DFT results

## zinc-blende GaAs [F-43m], (110) surface, 10.0 Å film
PBEsol results
conduction band minimum below the vacuum level: 4.27 eV
expt.: electron affinity 4.05 eV (single crystal, (110) face, cleaved surface)

## Cd2HgF6 [Immm], (100) surface, 3.8 Å film
PBE+D3 results
ionization potential: 7.37 eV

## CdZnSe2 [Pmc21], (010) surface, 21.6 Å film
HSE06@PBE results
ionization potential: 6.15 eV

## Pb4Te3Se [Pm-3m]
PBE results
remark: doubtful: the cell and its end members may not have kept one structure
E_mix (ref. PbSe and PbTe, both Fm-3m): 22.76 meV atom⁻¹

## rhombohedral Ti2C (dititanium carbide) [#166], (11-20) surface, 7.6 Å thick
PBEsol results
mean NN distance: 2.049 angstrom
slab thickness d between the centres of the outermost atoms: 6.067 angstrom
shortest nearest-neighbor distance: 2.006 angstrom

## tetragonal HfGe2TiO8 [#82]
r2SCAN results
computed bandgap: 3.05 eV

## trigonal Zn3HgCd2Se3Te3 [#157]
PET-OMAD-S+D3(BJ) (machine-learned potential) results
S-wave velocity of the polycrystalline material: 1.522 km/s
θ_D from the mean sound velocity: 170.0 K

## NaLiGa8 [C2/m], (010) surface, 8.4 Å film
r²SCAN+D3(BJ)-ATM results
remark: doubtful
D(E) averaged from about 0.2 eV below to about 0.2 eV above E_F: 0.243 states/eV per atom

## rhombohedral Pt2Ti2GeSi (11-20) [#160], 4.2 Å thick
r2SCAN results
remark: doubtful: the gap is so narrow that the bands may be crossed or inverted
computed bandgap: 0.09 eV

## SnFe3, slab model of the (0001) surface, ≈8 Å thick, Sn → Ga substitution at the outermost Sn sites
PBE results
D(E) averaged from about 0.2 eV below to about 0.2 eV above E_F: 0.849 states/eV per atom
spin polarization near the Fermi level: -40.44 %
largest on-site spin moment: 2.682 μ_B

## tetragonal TiZrSr2O6 [#123]
rigid-ion Morse (force field) results
E_mix (ref. SrTiO3 and SrZrO3, both Pm-3m): 5.233 meV atom⁻¹

## rhombohedral TiMgSnTe4 [#160], freestanding sheet, 1-layer slab
rVV10 results
total magnetic moment per atom: 0.07 μ_B/atom

## tetragonal CuSr2O2I2 [#139], freestanding sheet, 1-layer slab
PBE+D3 results
vacuum work function: 5.86 eV

## RuCoSi2 [P4/mmm], (110) surface, 6.1 Å film
MACE-MPA-0 (machine-learned potential) results
specific surface energy: 1.37 J m-2

## hexagonal Pb2Mo [#180]
r2SCAN results
average volume per atom: 22.1 A^3/atom

## fluorite-type nickel disilicide (1 1 0), 5.8 Å thick
PBE results
specific surface energy: 1.26 J m-2

## hexagonal AlMoNbC [#187], cadmium substitutional on aluminum (CdAl) (next to 6 Al and 6 Nb), 12.5% Cd-doped
revPBE results
D(E) averaged from about 0.4 eV below to about 0.4 eV above E_F: 0.484 states/eV per atom

## orthorhombic B6P4SbAs [#21]
GFN1-xTB (tight binding) results
orientationally averaged effective hole mass (harmonic average): 0.222 m_0
isotropic shear modulus μ (Hill approximation): 121.7 GPa
VRH-averaged elastic modulus E: 288.5 GPa
frequency of the highest optical mode at Γ in the computed cell: 760.8 cm-1
polycrystalline Poisson's ratio ν (Hill average): 0.185
theoretical Vickers hardness (H_v, empirical model): 18.38 GPa

## MgZnO2 [P3m1]
SevenNet-0 (machine-learned potential) results
bulk modulus K: 124 GPa

## trigonal Mo2W2S7Se [#156], neutral missing tungsten atom (VW) (next to 3 S and 3 Se), 36-atom supercell, referenced to the pure elements
r²SCAN+D3(BJ) results
ΔE_f: 5.55 eV

## monoclinic GaIn5Se5S [#8], freestanding sheet, 1-layer slab
PBE+D3(BJ) results
CBM effective mass: 0.19 m_0

## AlBN2 [P-6m2]
HSEsol results
computed bandgap: 4.20 eV

## orthorhombic NbTa2Si6 [#21], neutral missing tantalum atom (VTa), 36-atom supercell, referenced to the pure elements
PET-OMat-S (machine-learned potential) results
ΔE_f: 3.82 eV

## CaF2 [Fm-3m], neutral Ca vacancy, 24-atom cell, Ca-rich
PBEsol results
ΔE_f: 13.96 eV

## monoclinic W3NbSe7S [#6]
GFN1-xTB (tight binding) results
remark: doubtful: it relaxed to a cell whose proportions differ from the given one's by over 8%
average volume per atom: 18.1 A^3/atom

## hcp Cu [P63/mmc], (10-11) surface, 3.9 Å film
PBEsol results
computed bandgap: 0.00 eV
expt.: bulk Cu (phase not stated): band gap 0 eV (a metal, no gap)

## monoclinic Al2Ga5As7 [#8], neutral missing gallium atom (VGa) (site 4 of 5), 42-atom supercell, referenced to the pure elements
PBEsol results
ΔE_f: 3.24 eV

## ordered Ta0.75Nb0.25S2, chlorine substitutional on sulfur (ClS) (next to 1 Nb and 2 Ta) in a sheet, on 1 of 24 sublattice sites
r2SCAN results
remark: doubtful
D(E) averaged from about 0.4 eV below to about 0.4 eV above E_F: 0.501 states/eV per atom

## monoclinic Al2Ga4P5As [#8], tin substitutional on gallium (SnGa) (site 1 of 4), 8.33% Sn-doped
LDA results
computed largest energy gap near the Fermi level: 0.880 eV
computed highest occupied to lowest unoccupied eigenvalue gap: 0.000 eV

## monoclinic ZrO2 [P21/c], (001) surface, 10.4 Å film
LDA results
conduction band minimum below the vacuum level: 4.02 eV
expt.: ZrO2 (phase not stated): electron affinity 2.4 eV

## Co3PdGe4 [C2/m], (100) surface, 5.8 Å film
PBE results
D(E) averaged from about 0.2 eV below to about 0.2 eV above E_F: 0.878 states/eV per atom

## monoclinic ordered Ge0.4Si0.6 [#12]
HSE06@PBE results
computed minimum direct band gap: 1.383 eV